Calculated properties

crystal & system & functional & remark & thermochemical threshold at 0 K [eV] \\
\hline
the gas-phase ion-pair formation e⁻ + tBuCl → CH3CCl(CH2)CH3⁺ (rearranged) + H⁻ + e⁻ & parent molecule: tert-butyl chloride & CCSD(T)//ωB97X-D3(BJ) & not checked against measurements & 10.68 \\
the gas-phase ion-pair formation e⁻ + Al(iBu)3 → Al(iBu)2⁻ + iBu⁺ (rearranged) + e⁻ & - & r²SCAN-D4//ωB97X-D3(BJ) & not checked against measurements & 8.62 \\
gas-phase dissociative ionization e⁻ + GeCl3(OPh) → GeCl2(OPh) + Cl⁺ + 2 e⁻ & - & B2GP-PLYP-D3(BJ)//ωB97X-D3(BJ) & not checked against measurements & 16.73 \\
SiF$_{2}$Br⁺ + H + 2e⁻ channel in electron ionization of gaseous SiHF$_{2}$Br & - & r²SCAN-D4//ωB97X-D3(BJ) & not checked against measurements & 12.37 \\